Formula, Symmetry, Case, Theory, Remark, Result
I in place of one Ti atom in the top plane of the Si/Ti-terminated C54-TiSi2(131) surface, -, "lattice constants ordered a < b < c, iodine displaced from the site upon relaxation", RPBE on rescaled rev-vdW-DF2 geometries, "the same calculation in rev-vdW-DF2 missed its lab check on pure metals; metastable, as the impurity lies lower away from the site; reference state: metastable, as a structure with a displaced host atom lies lower", segregation energy relative to the equivalent site 4.6 Å below the surface (negative if this site is favored) -6.05 eV
neutral P atom interacting with a neutral Ti atom in vacuum, -, "Φ = V/V_C, with V_C the bare-nucleus Coulomb repulsion, lowest electronic state found", scalar-relativistic r2SCAN, not checked against measurements; r2SCAN's free Ti atom has a configuration that isn't the lowest in CCSD(T), Coulomb screening function at an internuclear distance of 0.8 Å 0.0309; Coulomb screening function at an internuclear distance of 0.9 Å 0.0215; Coulomb screening function at an internuclear distance of 1 Å 0.0146; Coulomb screening function at an internuclear distance of 1.1 Å 0.00996; Coulomb screening function at an internuclear distance of 1.2 Å 0.00688; Coulomb screening function at an internuclear distance of 1.3 Å 0.00460
Pd2Si, P-62m, "randomly placed interstitial O atoms, 12.2 per 100 lattice sites", r2SCAN on PBEsol geometries, "from only two cells; the lattice partly rebuilt itself on relaxing; a cell changed shape, which a film might not allow", "g(E_F), electronic density of states per atom at the Fermi level 0.27 states/(eV atom)"
the reaction CH3CNHCH* → CH3CNCH* + H* on Ir(111), -, -, RPBE//rev-vdW-DF2, not checked against measurements, "reaction energy relative to isolated adsorbed species, without coadsorbate interactions 0.62 eV"
"hydroxylated monoclinic ZrO2(-111), with 4.5 bridging OH per nm²", -, "reaction AcOH → OAc* + H* (by O-H scission; AcOH = acetic acid), 1.33 nm² cell, gas at 10 Pa", transition-state theory on rev-vdW-DF2//r2SCAN+rVV10, "this method missed its lab check on sticking probabilities; includes a rearrangement of the surface; no saddle was found; the product can fall back, so it assumes a further step that takes 1 s; with estimated vibrations", "common logarithm of the net per-site reaction rate in s⁻¹ at 150 °C, competition from other reactions ignored 1.1; common logarithm of the net per-site reaction rate in s⁻¹ at 250 °C, competition from other reactions ignored -1.5; common logarithm of the net per-site reaction rate in s⁻¹ at 350 °C, competition from other reactions ignored -3.3; common logarithm of the net per-site reaction rate in s⁻¹ at 450 °C, competition from other reactions ignored -4.5"
dissociative electron capture by gaseous CH3OO to give OCH3⁻ and atomic oxygen, -, parent molecule: methylperoxyl radical, ωB97M-V//ωB97X-D3(BJ), not checked against measurements, thermodynamic threshold energy at 0 K 1.16 eV
gaseous CoCl2, -, 10 Pa in 100 Pa N2, unimolecular rate theory on CCSD(T)//PBE0-D3(BJ), the same calculation in ωB97M-V missed its lab check on main-group rates; faster routes may be missing; a large T1 diagnostic, log10 of the upper-bound overall first-order rate of one-step unimolecular decomposition in s⁻¹ at 100 °C -51.0; log10 of the upper-bound overall first-order rate of one-step unimolecular decomposition in s⁻¹ at 200 °C -36.7; log10 of the upper-bound overall first-order rate of one-step unimolecular decomposition in s⁻¹ at 300 °C -27.6; log10 of the upper-bound overall first-order rate of one-step unimolecular decomposition in s⁻¹ at 400 °C -21.9
interstitial H atom near the interface of Al2O3 with Al0.25Ga0.75N(0001), -, "4.6 Å into the Al0.25Ga0.75N from interface 1, the Ga face, (0001), of Al0.25Ga0.75N against Al2O3, bonded to 1 N at charge +1, bonded to 1 Al + 2 Ga at charge -1", r2SCAN, one site in one model; its depth differs with its charge; the same calculation in HSE06 missed its lab check, thermodynamic charge transition level ε(+1/-1) referenced to the Al0.25Ga0.75N valence band maximum 2.33 eV
"4-layer MoS2 system with the bottom-to-top layer order AbA, CaC, AbA, BcB", -, "sites labeled bottom to top, uppercase for anions and lowercase for cations", optB86b-vdW, not checked against measurements, cell parameter a (kept at the isolated-layer value) 3.161 angstrom; interlayer binding energy E_b per interface 25.21 meV Å⁻²; electrostatic potential step Δφ across the slab (vacuum above minus below) -59.6 mV; out-of-plane 2D polarization (positive upward) -0.528 pC/m
Cl substituting for Si at the coincidence interface of tetragonal MoSi2(110) with Si-terminated 3C-SiC(111), -, "Γ = 1/0.71 atoms/nm², 4:9 interface supercell, twisted by 0.1°, SiC lattice strained -2% and -2.3%", RPBE, "not checked against measurements; an idealized interface, with no sites tried inside the SiC", "E_seg at the most stable segregation site, relative to a substitutional site in bulk MoSi2 (negative if bound) -2.83 eV"
"substrate-free ultrathin film of anatase-type TiO2 (parent space group I41/amd, (001) orientation, 6 cation layers)", -, zero adsorbate coverage, PBEsol on r2SCAN+rVV10 geometries, not checked against measurements; these methods wrongly put other TiO2 phases below rutile, relative energy with respect to the bulk rutile phase (P42/mnm) 262.6 meV per cation; energy of the bulk counterpart above bulk rutile (P42/mnm) -63.4 meV per cation
amorphous InGaZnO4 of low density (4.75 g/cm³), -, "O atom (bonded to 1 In and 3 Zn; 3.35 Å from the defect) at an O vacancy (charge 0; the missing O was bonded to 3 In; nearest metals In at 1.7 Å, In at 1.9 Å, In at 2.0 Å, Zn at 3.1 Å and Zn at 3.4 Å)", r2SCAN, such values missed their lab check; a learned potential made the glass, ¹⁷O quadrupole coupling C_Q (eQV_zz/h) -1.23 MHz; EFG tensor asymmetry 0.60
an antiparallel bilayer of CdI2-type PbCl2 on InSe in AbbA AcB stacking, -, "sites lettered from the bottom, anions in capitals, strained to a common lattice", r2SCAN+rVV10, not checked against measurements, stacking energy relative to AbbA BaC 77.08 meV per unit cell; spacing of the atomic planes bounding the van der Waals gap 3.766 angstrom; electrostatic potential step Δφ across the slab (vacuum above minus below) 18.2 mV
gaseous MoH5, -, name: molybdenum pentahydride, CCSD(T)//ωB97X-D3(BJ), not checked against measurements, vertical ionisation energy (VIE) 8.97 eV; adiabatic ionization energy (rearranged cation) 7.52 eV; vertical electron affinity EA_v 0.90 eV; adiabatic electron affinity (AEA) 1.56 eV; vertical photodetachment energy of the anion 2.55 eV
YAl3, P63/mmc, 0.2 at.% Y-rich, r2SCAN + dilute-defect thermodynamics, this method missed its lab check on diffusion in compounds; a lower path may exist, "Q_eff(V_Y, ⟂ c, 300 °C) = E_f + E_m 7.70 eV; Q_eff for basal-plane diffusion via divacancies at 300 °C, E_f + E_m 7.19 eV; basal-plane apparent activation energy for diffusion by the Y interstitial mechanism at 300 °C, formation plus migration 4.83 eV"
4H-SiC, P63mc, "Ti on Si's site next to a vacancy of C, 4H polytype, charge +1, spin 1/2, on the hexagonal site of C and the quasi-cubic site of Si, about Cs symmetry, nucleus: Ti with 3 C at 2.00 to 2.13 Å, part of the defect and with the most spin", PBEsol on HSE06 geometries, not checked against measurements, C_Q(⁴⁷Ti) 8.80 MHz